{"formula": "trigonal NbLiO3", "measured": "formation enthalpy -1365.2 kJ/mol (hexagonal, 298 K)", "xc": "HSE06", "formation energy [eV/atom]": -2.7}
{"formula": "CdMo3Se4", "sg": "P-1", "xc": "r2SCAN", "formation energy [eV/atom]": -0.6}
{"formula": "NiFe3", "sg": "P4/mmm, tetragonal", "xc": "r2SCAN", "formation energy [eV/atom]": 0.0}
{"formula": "WSrO4", "sg": "P21/c, monoclinic", "measured": "WSrO4 (tetragonal, I41/a): formation enthalpy -1656 kJ/mol", "xc": "r2SCAN", "formation energy [eV/atom]": -2.8}